1. Zr₂Ag₂InSn₃ (Fmmm): PET-OMat-S (machine-learned potential) average volume per atom 21.6 Å^3/atom
2. TaMoWReSe₈ (Pmm2): r2SCAN+D3(BJ) average volume per atom 20.5 Å^3/atom
3. ScMnCo₂C (P4/mmm): PET-OMat-S (machine-learned potential) average volume per atom 11.3 Å^3/atom
4. Al₂PSb (I-42d): DFT (r2SCAN) average volume per atom 24.6 Å^3/atom
5. TiNb10 (C2/m): MACE-MPA-0 (machine-learned potential) average volume per atom 18.2 Å^3/atom
6. Cd₃Hg₂S₄Se (I-4m2): Stillinger-Weber (force field) average volume per atom 25.5 Å^3/atom
7. Ti₄CoNi (Cmmm): EAM (force field) average volume per atom 15.4 Å^3/atom
8. AgCo₄MnTe₂Se₆ (R3m): MACE-MPA-0 (machine-learned potential) average volume per atom 20.0 Å^3/atom